r2SCAN+rVV10 predicts that cubic InPb7Te8 in Fm-3m, cubic has a crystallographic density D_x of 7.98 g/cc, a decomposition energy ΔE_d (compound minus competing phases) of 25 meV/atom, a crystal binding energy relative to isolated atoms of 3.23 eV/atom and a Fermi-level density of states of 0.32 per eV per atom. r2SCAN gives cubic Ag2Br2Cl2Zn in F-43m, cubic a crystallographic density D_x of 4.91 g/cc, a decomposition energy ΔE_d (compound minus competing phases) of 41 meV/atom and a crystal binding energy relative to isolated atoms of 2.58 eV/atom. r2SCAN predicts that orthorhombic GeLi2Se3 in Cmc2_1, orthorhombic has a crystallographic density D_x of 3.74 g/cc, a decomposition energy ΔE_d (compound minus competing phases) of 2 meV/atom and a crystal binding energy relative to isolated atoms of 3.34 eV/atom. r2SCAN predicts that tetragonal In7MoP16Sn4Zn4 in P-4, tetragonal has a crystallographic density D_x of 4.63 g/cc, a decomposition energy ΔE_d (compound minus competing phases) of 84 meV/atom and a crystal binding energy relative to isolated atoms of 3.24 eV/atom.